Calculated properties

Crystal & Space group & Case & Functional & Remark & Result \\
\hline
magnesium zinc oxide Mg₂ZnO₃ & Cmmm, orthorhombic & (010) facet, 19.1 Å film & r2SCAN+rVV10 & - & specific surface energy 1.17 J/m2 \\
ordered TaPtSe₂.₅Te₁.₅ & P3m1, trigonal & neutral Li at an interstitial site (Liᵢ), 36-atom cell & r2SCAN+D3(BJ) & - & maximum change in position of a host atom 0.119 Å \\
wurtzite magnesium telluride & P6₃mc, hexagonal & Re-on-Mg substitution (Re_Mg), 1 in 24 & r²SCAN & - & substitution energy E_sub 5.56 eV \\
lanthanum nickel oxide LaNi₂O₄ & C2/c, monoclinic & Zr-on-La substitution (Zr_La), 1 in 4 & PBEsol & doubtful: it relaxed to a cell whose proportions differ from the given one's by over 8% & substitution energy E_sub -0.78 eV \\
intermetallic Sr₂NiZn₃Ga₄ & C222, orthorhombic & Pb-on-Ga substitution (Pb_Ga) (site 1 of 3), 1 in 12 & N12 & - & DOS within ~0.4 eV of EF 0.477 states/eV per atom \\
barium calcium manganese telluride BaCaMnTe₃ & Cmcm, orthorhombic & - & WC & not the ground state & maximum local spin moment 4.339 μB \\
ordered Sr₀.₅Ca₀.₅AgAs(112̄0) surface & P3̄m1, trigonal & 11.1 Å film & r²SCAN & - & E_vac − E_VBM 3.84 eV \\
intermetallic Mo₂Ir₅Pt & Amm2, orthorhombic & Nb-on-Mo substitution (Nb_Mo) (site 2 of 2), 1 in 8 & HSE06 & doubtful: it includes the strain energy of another functional's geometry & substitution energy E_sub -1.67 eV \\